| Formula | Space group | Method | Remark | Bulk modulus [GPa] |
|---|---|---|---|---|
| NbRhPtPd | I-4m2 | SevenNet-0 (machine-learned potential) | - | 226 |
| LaPdSi | P-6m2 | vdW-DF-cx | doubtful: it relaxed to a cell whose proportions differ from the given one's by over 8% | 87 |
| AgSnP | R3m | DFT-PBEsol | - | 51 |
| CaPbF6 | R-3 | DFT-PBEsol | doubtful: it relaxed to a cell whose proportions differ from the given one's by over 8% | 7 |
| BaCd2O3 | P-3m1 | MACE-MPA-0 (machine-learned potential) | - | 96 |
| CsKLi2S2 | P4mm | MACE-MPA-0 (machine-learned potential) | - | 24 |
| Zn4SSe2Te | R3m | DFT-PBEsol | - | 62 |
| Ba2CN2Br2 | C2/m | DFT-PBEsol | - | 36 |
| ZnSiPBi | I212121 | DFT-PBEsol | - | 62 |
| VNi2Si2 | P4/mbm | PET-OMat-S (machine-learned potential) | - | 195 |
| CoNi5 | Cmmm | PET-OMat-S (machine-learned potential) | - | 197 |
| ZrIrPtZn | I-4m2 | PET-OMat-S (machine-learned potential) | - | 185 |